Computed values

Crystal & Method & Result \\
\hline
NbAs₂(20-1) (C2/m)/HfGeO₄(001) (I4₁/a) & r²SCAN+rVV10 & shortest interatomic distance across the interface 1.99 Å; interface dipole 0.534 eV \\
TaN(100) (Fm-3m)/Al₂O₃(01-12) (R-3c) & r²SCAN+rVV10 & shortest interatomic distance across the interface 1.96 Å; interface dipole -0.750 eV \\
TaB₂(10-11) (P6/mmm)/PbZrO₃(100) (Pbam) & r²SCAN+rVV10 & shortest interatomic distance across the interface 2.08 Å; interface dipole 0.995 eV \\
Al(111) (Fm-3m)/GdVO₄(100) (I4₁/amd) & r²SCAN+rVV10 & shortest interatomic distance across the interface 1.85 Å; interface dipole -0.486 eV \\
VN(100) (Fm-3m)/Lu₂O₃(110) (Ia-3) & r²SCAN+rVV10 & shortest interatomic distance across the interface 2.06 Å; interface dipole 1.04 eV \\
CuAl₂(110) (I4/mcm)/Bi₂Te₂Se(0001) (R-3m) & r²SCAN+rVV10 & shortest interatomic distance across the interface 2.85 Å; interface dipole 0.157 eV \\
ScRh₃(110) (Pm-3m)/CuAlS₂(101) (I-42d) & r²SCAN+rVV10 & shortest interatomic distance across the interface 2.26 Å; interface dipole -0.592 eV \\
Ta(100) (Im-3m)/ZnCO₃(10-14) (R-3c) & r²SCAN+rVV10 & shortest interatomic distance across the interface 2.11 Å; interface dipole -0.953 eV \\
Ti(0001) (P6₃/mmc)/Nd₂O₂S(0001) (P-3m1) & r²SCAN+rVV10 & shortest interatomic distance across the interface 1.93 Å; interface dipole 2.19 eV \\
Pd(111) (Fm-3m)/Sr₂SnS₄(010) (Ama2) & r²SCAN+rVV10 & shortest interatomic distance across the interface 2.23 Å; interface dipole 2.21 eV \\
Cmcm MgTi2O5(001) on Fd-3m Si(100) & r²SCAN+rVV10 & shortest interatomic distance across the interface 1.62 Å \\
Ti₃B₄(001) (Immm)/Na₂Te(111) (Fm-3m) & r²SCAN+rVV10 & shortest interatomic distance across the interface 3.00 Å; interface dipole 2.18 eV \\